Calculated properties

| compound | symmetry | functional | lowest zone-center optical phonon frequency (negative if imaginary) [cm-1] |
|---|---|---|---|
| tetragonal Ga2S2Te | I41md, #109 | PET-OMat-S+D3(BJ) (machine-learned potential) | 53.58 |